Crystal, Symmetry, Functional, Remark, Result, experiment
orthorhombic BiAu₄In₂Sb, Pmm2, r2SCAN, -, calculated density 11.84 g/cm3; average distance from each atom to its closest neighbor 2.846 angstrom; average distance between Bi and its 6 nearest neighbours 2.954 angstrom; average distance between Sb and its 6 nearest neighbours 2.859 angstrom, -
monoclinic Ir₅Co₃Ru₄, C2, r2SCAN, -, calculated density 16.17 g/cm3; average distance from each atom to its closest neighbor 2.615 angstrom; a 8.842 angstrom; lattice parameter b 7.933 angstrom; c lattice constant 4.595 angstrom; β (conventional cell) 100.7 °, -
monoclinic In₂AsPS₂, Pm, PBEsol, -, calculated density 5.353 g/cm3; average distance from each atom to its closest neighbor 2.528 angstrom; average distance between As and its 3 nearest neighbours 2.513 angstrom; average distance between P and its 3 nearest neighbours 2.476 angstrom, -
orthorhombic Cu₈Au₅Pd, Cmmm, r2SCAN, -, calculated density 13.61 g/cm3; average distance from each atom to its closest neighbor 2.558 angstrom; a 4.011 angstrom; lattice parameter b 24.28 angstrom; c lattice constant 4.006 angstrom; average distance between Au and its 13 nearest neighbours 2.841 angstrom, -
monoclinic Pt₃Ir₃Mo₂, Pm, r2SCAN, -, calculated density 18.91 g/cm3; average distance from each atom to its closest neighbor 2.716 angstrom; a 5.513 angstrom; lattice parameter b 4.481 angstrom; c lattice constant 5.533 angstrom; β (conventional cell) 119.6 °, -
monoclinic InSnAu₄Sb₂Bi₄, Pm, PBEsol, -, calculated density 10.94 g/cm3; average distance from each atom to its closest neighbor 2.905 angstrom; a 8.200 angstrom; lattice parameter b 4.737 angstrom; c lattice constant 8.651 angstrom; β (conventional cell) 108.4 °, -
monoclinic CuCo₄Ru₃, Cm, PBEsol, -, calculated density 10.65 g/cm3; average distance from each atom to its closest neighbor 2.464 angstrom; average distance between Cu and its 12 nearest neighbours 2.584 angstrom, -
monoclinic Sn₂Cd₃MgO₈, Pm, HSE06, -, calculated density 7.073 g/cm3; average distance from each atom to its closest neighbor 2.102 angstrom; a 5.462 angstrom; lattice parameter b 3.159 angstrom; c lattice constant 9.891 angstrom; β (conventional cell) 90.13 °, -
NiPt7Cu, Imm2, r2SCAN, -, calculated density 18.95 g/cm3; average distance from each atom to its closest neighbor 2.687 angstrom; a 3.846 angstrom; lattice parameter b 8.251 angstrom; c lattice constant 8.218 angstrom; average distance between Ni and its 12 nearest neighbours 2.720 angstrom, -
Hf3NbRh12, Im-3m, r2SCAN, -, calculated density 13.03 g/cm3; average distance from each atom to its closest neighbor 2.743 angstrom; a 7.803 angstrom; average distance between Nb and its 12 nearest neighbours 2.740 angstrom; average distance between Hf and its 12 nearest neighbours 2.765 angstrom, -
tetragonal NiCu₃Ba₂P₈, P4̄m2, r2SCAN, -, calculated density 4.956 g/cm3; average distance from each atom to its closest neighbor 2.397 angstrom; a 6.576 angstrom; c lattice constant 5.980 angstrom; average distance between Ni and its 4 nearest neighbours 2.212 angstrom; average distance between Cu and its 4 nearest neighbours 2.297 angstrom, -
monoclinic Cd₈Te₃Se₄S, Cm, HSE06, -, calculated density 5.489 g/cm3; average distance from each atom to its closest neighbor 2.667 angstrom; a 14.48 angstrom; lattice parameter b 8.869 angstrom; c lattice constant 10.55 angstrom; β (conventional cell) 133.3 °, -
orthorhombic Ga₂AlZn₃Ir₆, Cmmm, r2SCAN, -, calculated density 15.46 g/cm3; average distance from each atom to its closest neighbor 2.590 angstrom; a 4.247 angstrom; lattice parameter b 12.74 angstrom; c lattice constant 6.016 angstrom; average distance between Al and its 8 nearest neighbours 2.587 angstrom, -
triclinic Mg₂HgCd₃O₆, P1, r2SCAN, -, calculated density 6.343 g/cm3; average distance from each atom to its closest neighbor 2.046 angstrom; a 5.507 angstrom; lattice parameter b 6.116 angstrom; c lattice constant 6.119 angstrom; average distance between Hg and its 4 nearest neighbours 2.286 angstrom, -
monoclinic Sn₄CuAuPd, P2/m, r2SCAN, -, calculated density 9.182 g/cm3; average distance from each atom to its closest neighbor 2.676 angstrom; c lattice constant 9.471 angstrom; β (conventional cell) 104.9 °; average distance between Pd and its 8 nearest neighbours 2.770 angstrom; average distance between Au and its 8 nearest neighbours 2.834 angstrom, -
NbIr3, P63/mmc, r2SCAN, -, calculated density 18.75 g/cm3; average distance from each atom to its closest neighbor 2.735 angstrom; a 5.544 angstrom; c lattice constant 4.455 angstrom; average distance between Nb and its 12 nearest neighbours 2.765 angstrom, "NbIr3 (L12, Pm-3m): density 18.8 g/cm³"
monoclinic TiHfK₂S₄, P2/m, r2SCAN, -, calculated density 4.207 g/cm3; average distance from each atom to its closest neighbor 2.676 angstrom; average distance between Hf and its 6 nearest neighbours 2.568 angstrom; average distance between Ti and its 6 nearest neighbours 2.537 angstrom, -
monoclinic Sc₄La₂As₂S, Cm, r2SCAN, -, calculated density 4.874 g/cm3; average distance from each atom to its closest neighbor 2.722 angstrom; a 12.43 angstrom; lattice parameter b 3.869 angstrom; c lattice constant 9.071 angstrom; β (conventional cell) 92.72 °, -
monoclinic Ag₂La₄As₄SO, Cm, HSE06, -, calculated density 6.384 g/cm3; average distance from each atom to its closest neighbor 2.558 angstrom; a 16.04 angstrom; lattice parameter b 4.447 angstrom; c lattice constant 11.28 angstrom; β (conventional cell) 133.7 °, -
Mg2Co3CuO6, Pm, r2SCAN, not the ground state, calculated density 5.602 g/cm3; average distance from each atom to its closest neighbor 2.039 angstrom; a 3.014 angstrom; lattice parameter b 4.174 angstrom; c lattice constant 9.079 angstrom; β (conventional cell) 92.69 °, -
orthorhombic VNbSc₂O₈, Amm2, HSE06, -, calculated density 3.653 g/cm3; average distance from each atom to its closest neighbor 1.809 angstrom; a 6.545 angstrom; lattice parameter b 5.818 angstrom; c lattice constant 8.638 angstrom; average distance between V and its 4 nearest neighbours 1.715 angstrom, -
tetragonal Mo₂W₄Nb₃Ta₃, I4/mmm, r2SCAN, -, calculated density 14.43 g/cm3; average distance from each atom to its closest neighbor 2.791 angstrom; a 4.558 angstrom; c lattice constant 19.38 angstrom; average distance between Ta and its 8 nearest neighbours 2.793 angstrom; average distance between Nb and its 8 nearest neighbours 2.793 angstrom, -
tetragonal SnIr₆Ge, I4̄2m, r2SCAN, -, calculated density 18.55 g/cm3; average distance from each atom to its closest neighbor 2.551 angstrom; average distance between Ge and its 8 nearest neighbours 2.582 angstrom; average distance between Sn and its 8 nearest neighbours 2.651 angstrom, -
monoclinic Nb₂TiSiGe₅, C2, r2SCAN, -, calculated density 7.323 g/cm3; average distance from each atom to its closest neighbor 2.630 angstrom; a 4.920 angstrom; lattice parameter b 8.544 angstrom; c lattice constant 6.742 angstrom; β (conventional cell) 90.04 °, -